{"formula": "Li2Nb2O7Sr", "sg": "No. 139", "case": "ε_biax = +2% in the (001) plane", "xc": "PBE", "strain energy E_s [meV/atom]": 9.064, "average in-plane stress (tensile positive) [GPa]": 5.805}